Q: What does RPBE give for H at the Σ3 (111)[1-10] symmetric tilt grain boundary in bcc Mo (one solute atom per 0.69 nm²) (remark: only its sign in r2SCAN was checked against measurements)?
A: The ΔW_sep per solute atom (Rice-Wang), as-cleaved solute site, negative for embrittlement is -0.30 eV.

Task: estimate the DFT-r2SCAN result for hcp Ru (21-31) twin boundary, Si segregant (1 solute atom per 0.93 nm²) (remark: only its sign was checked against measurements; the host has moments that may be an artifact).
Answer: effect of solute on work of separation, per solute atom, Rice-Wang (positive = cohesion-enhancing, negative = embrittling), ground-state solute site on either fracture surface -0.75 eV and areal change in separation energy caused by the solute, for the most favorable site on either fracture surface -0.13 J m⁻²

Q: What does DFT-PBEsol give for Mg at the Σ7 (321)[-111] symmetric tilt grain boundary in fcc Cu (one solute atom per 0.96 nm²) (remark: only its sign in r2SCAN was checked against measurements)?
A: The ΔW_sep per solute atom (Rice-Wang), as-cleaved solute site, negative for embrittlement is -0.04 eV.